1. Pd₄Zn₂InSn (P4/mmm, no. 123): r²SCAN Re ε_r at 633 nm wavelength -6.6, imaginary permittivity ε″ at 633 nm 3.1
2. La2Ir5AlB2 (P4/mbm): r²SCAN volume per atom 15.4 Å3/atom
3. Cs2Au3Tl (Pmma): r²SCAN ρλ along the worst axis 394 ×10⁻¹⁶ Ω m²
4. KUSiO₅(OH) (P2₁, no. 4): r²SCAN theoretical minimum direct band gap 2.55 eV, theoretical band gap in the presence of spin-orbit coupling 2.15 eV
5. PtInGe (R-3m, no. 166): r²SCAN ΔE_f -0.44 eV/atom
6. Nb₃Fe₈Ga (R3m, no. 160): r²SCAN ΔE_f -0.05 eV/atom
7. Y8P3Te4S (R-3m): r2SCAN+rVV10 Fermi-level DOS including spin-orbit effects 0.32 per eV per atom
8. Ti₂Ta₃Nb₂ (C2/m, no. 12): r²SCAN interband contribution to ε_2 at 3 eV 16, interband contribution to ε_2 at 5 eV 17
9. Zr₅BBi₃ (P6₃/mcm, no. 193): r²SCAN CIELAB lightness L* 78, a* -2, color parameter b* 6, C* 6
10. SrMnInCl₅ (C2/c, no. 15): r2SCAN+U+rVV10 shortest Mn–Cl distance 2.38 Å, shortest Sr–Cl distance 2.80 Å, shortest In–Cl distance 2.88 Å
11. Cs₃TiTe₃ (C2/m, no. 12): HSE06 maximum magnitude of the atomic-sphere moment μ(Ti) 0.69 μB
12. ScMgSn₂ (P4/mmm, no. 123): r²SCAN K_0 64 GPa